First-principles data

With PBE, we obtain for ZnCdSSe (I2_12_12_1) a mixing energy relative to Cd2SSe and Zn2SSe in the P-4m2 structure of 5.511 meV/atom.